Simulation summary

Calculations on an interstitial silver atom in baddeleyite-type HfO2 (total spin moment of 0 μB in the +3 charge state and 1 μB in the +2 charge state) with DD-r2SCAN yield a transition level above valence band (+3/+2) of 1.42 eV and a transition level below conduction band (+3/+2) of 5.16 eV.
Calculations on an O atom (bonded to 3 Ga; 2.62 Å from the defect) at an O vacancy holding one H (charge +1; as H on metal; the missing O was bonded to 3 Ga; nearest metals Ga at 1.8 Å, Ga at 1.8 Å, Ga at 2.6 Å, Ga at 3.1 Å and Ga at 3.4 Å) in Ga2O3 with an amorphous structure with HSE06 on r2SCAN geometries (remark: such values missed their lab check; a learned potential made the glass) yield a quadrupole coupling C_Q of ¹⁷O of 6.77 MHz.